Simulation summary

| Compound | Symmetry | Case | Functional | Remark | Result |
|---|---|---|---|---|---|
| Pt on Ti's site in amorphous Ti42Si8N50 | - | mean over sites | r2SCAN meta-GGA | not checked against measurements; a learned potential made the glass; some hops don't start from their lowest state; other atoms move most in some hops; some hops differ from the host atom's; only 2 sites gave a value; sites were chosen for an easy hop of the host's atom | ΔQ relative to Ti self-diffusion (ΔEm − Eb, vacancy mechanism, Eb > 0 for attraction) 0.28 eV |
| product complex of the gas-phase ligand exchange Sc(N(CH3)2)3 + Zn(C2H5)2 → Sc(N(CH3)2)2(C2H5) + Zn(N(CH3)2)(C2H5) | - | spin-zero state | PW6B95-D3(BJ)//ωB97X-D3(BJ) | not checked against measurements | relative enthalpy at 298 K (vs. separated reactants) -118.2 kJ/mol |
| 2H-MoS2 | - | N_S-P_S pair, 2H polytype, at the measured lattice, charge 0, C3v symmetry, local vibrational mode: the highest of 2, 2-fold degenerate | RPBE | the structure may be metastable in r2SCAN | vibrational frequency in the harmonic approximation 642 cm-1 |
| the aqueous cleavage of the Si-Ge bond of Si(OH)3-GeH3 (a cluster model of SiGe) by acid hydrolysis with H3O⁺ | - | 3 further explicit waters, etchant at 1 mol/L, associative path | PBE0-D3(BJ)/SMD//B3LYP-D4 | this method missed its lab check; the change with temperature is unreliable; probably too high, as the hydronium must stay beside the bond; ωB97M-V's barriers for Ge and SiGe are far above those from measured etch rates | base-10 logarithm of the per-bond Eyring rate in s⁻¹ at 80 °C and an etchant concentration of 1 mol L⁻¹ -7.1; base-10 logarithm of the per-bond Eyring rate in s⁻¹ at 160 °C and an etchant concentration of 1 mol L⁻¹ -5.4 |
| diffusion of the pair of substitutional Cl and a vacancy on Si sites along the (114)[1-10] symmetric tilt grain boundary in C11b MoSi2 | - | - | RPBE | not checked against measurements | defect formation energy at the boundary minus that of the same defect in bulk MoSi2 -3.02 eV |
| gaseous Sb(OEt)3 | - | name: triethoxoantimony | CCSD(T)//ωB97X-D3(BJ) | not checked against measurements | IE_v 9.54 eV; adiabatic electron affinity (EA_a) 0.22 eV; negative-ion vertical detachment energy 2.08 eV |
| amorphous Ga-Zn oxide (Ga:Zn = 1:2) | - | O atom (bonded to 2 Ga and 1 Zn; 3.98 Å from the defect) at an O vacancy (charge +2; the missing O was bonded to 2 Ga and 1 Zn; nearest metals Zn at 2.8 Å, Ga at 2.9 Å, Ga at 3.0 Å, Zn at 3.0 Å and Ga at 3.3 Å) | HSE06 on r2SCAN geometries | such values missed their lab check; a learned potential made the glass; includes a lasting rearrangement of the glass | C_Q (e²qQ/h) of ¹⁷O 5.82 MHz |
| α-quartz SiO2(10-10) with 7.6 vicinal silanols per nm² | - | surface O atom (bonded to Si, and to W of the adsorbate; 0.1 Å above the adsorbate-free surface's top heavy atom) beside the adsorbed product of the step O-H* + WF6 → O-WF5* + HF, coverage 0.76 per nm² | PBEsol ΔSCF on r2SCAN+rVV10 geometries | its lab check passed, but had no case like this; the product may have lower forms | BE(O 1s) relative to E_vac of the surface prior to adsorption (single-line experimental calibration) 538.53 eV; O 1s relative binding energy (substrate line set to zero) 0.45 eV |
| amorphous InGaZnO_x (In/Ga/Zn molar ratio 3/1/1) | - | O atom (of a hydroxyl; neighbours Zn at 1.96 Å (which has 4 O), Zn at 2.06 Å (4 O), In at 2.22 Å (6 O); H at 0.984 Å; 0.98 Å from the defect) at interstitial H (charge +1; as a hydroxyl; nearest metals Zn at 2.4 Å, Zn at 2.4 Å, In at 2.7 Å, In at 2.9 Å and Ga at 3.0 Å) | r2SCAN meta-GGA | not checked against measurements; a learned potential made the glass; without the cell's charged background, about 0.2 eV higher per unit of positive charge; with the core hole its sign may differ | initial-state O 1s core-level binding energy shift relative to the O average in the defect-free film 0.80 eV; O 1s BE shift (initial state only, same atom, defective minus pristine) 0.82 eV |
| an O vacancy near the interface of HfO2/SiO2 on Si(110) | - | 1.2 Å into the amorphous SiO2 from interface 1, the upper (110) face of Si against SiO2, at a site bonded to 2 Si | HSE06 hybrid DFT | one site in one model; one charge is only metastable; a charge may be bound only by the small cell; this method missed its lab check | -1/-2 trap level above the silicon valence band edge 1.79 eV; Ec − E(-1/-2), Si -0.67 eV; ε(-1/-2) − E_VBM, a-SiO2 5.37 eV; (-1/-2) charge transition level below the CBM of amorphous SiO2 2.10 eV; ε(-1/-2) − E_VBM, a-HfO2 4.64 eV; (-1/-2) charge transition level below the CBM of amorphous HfO2 0.91 eV |
| pristine Ru(0001) slab | - | band of the scissor of CH2 bonded to C and Zn (one mode per cell) at the reacting site after the step ZnEt2 → ZnEt* + Et*, computational cell 1.0 nm² in area | r2SCAN+rVV10 | such values missed their lab check in r2SCAN+rVV10; the product may have lower forms | vibrational frequency in the harmonic approximation 1435 cm-1 |
| N vacancy plus H close to the interface between HfO2 and the (0001) face of GaN | - | Ga-face GaN(0001)/HfO2, interface no. 1, 1.5 Å on the GaN side | r2SCAN meta-GGA | one site in one model; one charge is only metastable; includes a wider rearrangement of the stack; its depth differs with its charge; the same calculation in HSE06 missed its lab check | E(0/-1) − EV, with EV of GaN 2.78 eV; E(0/-2) − EV, with EV of GaN 2.70 eV; E(-1/-2) − EV, with EV of GaN 2.61 eV |
| *(CH3)3CNH2 → *(CH3)3CNH + *H on the Hf/N-terminated HfN(100) facet | - | - | RPBE//rev-vdW-DF2 | not checked against measurements | energy of reaction with all species adsorbed separately -0.60 eV |
| O vacancy near the interface of SiO2 on Si0.75Ge0.25(001) at the in-plane lattice constant of Si | - | 0.9 Å into the Si0.75Ge0.25 from interface 1, total charge 0, reaction: among the atoms of Si-Si + NH3, a step that breaks N-H and forms Si-H | HSE06 + transition-state theory with a kT/h prefactor | one path at one site in one model; a more direct path may be much lower; not checked against measurements | log₁₀ of the forward reaction rate (s⁻¹) including zero-point energy at 125 °C 9.2; log₁₀ of the forward reaction rate (s⁻¹) including zero-point energy at 400 °C 10.9; log10(k_rev/s⁻¹) with zero-point energy correction at 125 °C 3.2; log10(k_rev/s⁻¹) with zero-point energy correction at 400 °C 7.4 |
| Mo | Im-3m | Cu-Cl pair (Cu on Mo's site and Cl on Mo's site), 108-site supercell, 2.87 Å apart, on lattice sites 3.15 Å apart, sharing 4 host neighbours | r2SCAN meta-GGA | - | relaxation volume difference ΔΩ_rel (pair minus sum of isolated defects) 0.2 Å^3; maximum host-atom displacement 0.05 Å; Bader charge on Cu -0.39 e; nearest Cu–Mo separation 2.65 Å; distance of the copper atom from its nominal lattice position 0.21 Å; Bader charge on Cl -0.80 e |
| monoclinic HfO2 | P21/c | Sn on Hf's site next to W on Hf's site, charge -2, spin 1, about C1 symmetry, nucleus: W with 7 O at 1.97 to 2.21 Å, part of the defect and with the most spin | HSE06 hybrid DFT | - | Voronoi atomic spin population ρ 1.492 electrons; s-orbital spin population in the atom's PAW sphere 0.070 electrons; p-orbital spin population in the atom's PAW sphere 0.005 electrons; d-orbital spin population in the atom's PAW sphere 1.417 electrons; f-electron spin density integrated over the atomic PAW sphere 0.001 electrons |